{"compound": "ordered In0.5Al0.5P", "space_group": "P3m1, #156", "method": "PBE", "remark": "doubtful", "electron effective mass m* [m₀]": 0.14}
{"compound": "Ca2ZnO3", "space_group": "Immm, #71", "system": "+1.2% (001) biaxial strain", "method": "PBE", "volume [Å3/atom]": 13.0}
{"compound": "AlB2-type hafnium diboride", "space_group": "P6/mmm, #191", "system": "uniaxially strained by +3% along [0001], zero transverse strain", "method": "PBE", "lowest zone-center optical phonon frequency (negative if imaginary) [cm-1]": 411.5}
{"compound": "MgCo6P4", "space_group": "P-6m2, #187", "system": "uniaxially strained by +2% along [0001], zero transverse strain", "method": "LAK", "DOS near E_F (about ±0.4 eV) [states/eV per atom]": 0.579, "strain energy [meV atom⁻¹]": 4.076, "σ (uniaxial, tension positive) [GPa]": 5.971}